DFT results

transition-state theory on rev-vdW-DF2//r2SCAN+rVV10 run on amorphous SiO2 surface bearing 4.1 OH groups per nm², reaction [CO2]H* + RuO4 → [CO2]ORuO2(OH)* at a full inhibitor layer of HCOOH (bound by HCOOH + OH* → CHO2* + H2O; 4.1 per nm²), 1.45 nm² surface unit cell, gas-phase pressure of 10 Pa (remark: not checked against measurements; an unconfirmed saddle; one patch of a glass that a learned potential made; the slab has a lower form; with estimated vibrations) finished: log10 of the net turnover frequency in s⁻¹ at 150 °C, neglecting competing reactions = -3.1, log10 of the net turnover frequency in s⁻¹ at 250 °C, neglecting competing reactions = -2.6, log10 of the net turnover frequency in s⁻¹ at 350 °C, neglecting competing reactions = -2.2
r²SCAN run on low-density non-crystalline InGaZnO4 (mass density 5.53 g/cm³), Ga atom (bonded to 4 O; 3.51 Å from the defect) at an O vacancy holding one H (charge -1; as H on metal; the missing O was bonded to 1 Ga and 2 Zn; nearest metals Ga at 1.8 Å, Zn at 2.1 Å, Zn at 2.6 Å, In at 2.9 Å and Ga at 3.1 Å) (remark: such values missed their lab check; a learned potential made the glass; the structure isn't a minimum in HSE06; it may ionize in a larger cell; metals trap two of the electrons, and in HSE06 such forms are almost never as stable as charge +1; includes a lasting rearrangement of the glass) finished: C_Q (e²qQ/h) of ⁷¹Ga = -20.4 MHz, η (EFG) = 0.42
DD-RSH-CAM run on tetragonal HfO2, carbon in an interstitial position finished: shortest C–O bond length, q = +4 = 1.35 Å, shortest C–O bond length, q = +2 = 1.27 Å, shortest C–O bond length, q = 0 = 1.41 Å